First-principles data

* TaNa2CsSeS3 [Cm, monoclinic]: B1WC (remark: doubtful: it includes the strain energy of another functional's geometry) energy relative to the composition-weighted average of CsNa2TaS4 and CsNa2TaSe4 in their I-42m forms -1.294 meV atom⁻¹
* TaNa2CsSe3S [Cm, monoclinic]: WC (remark: doubtful: it includes the strain energy of another functional's geometry) energy relative to the composition-weighted average of CsNa2TaS4 and CsNa2TaSe4 in their I-42m forms -1.347 meV atom⁻¹